3R-MoSSe (R3m) / optB88-vdW / lowest zone-center optical phonon frequency (negative if imaginary): 197.7 cm-1
Cu2InAlO4 (P-3m1) / GGA-PBEsol / lowest zone-center optical phonon frequency (negative if imaginary): 46.75 cm-1
orthorhombic Pb₂SbVO₆ (Amm2) / PET-MAD-S 1.6 (machine-learned potential) / lowest zone-center optical phonon frequency (negative if imaginary): -30.79 cm-1
Sc5In2N7 (Immm) / PET-OMAD-S (machine-learned potential) / lowest zone-center optical phonon frequency (negative if imaginary): 93.11 cm-1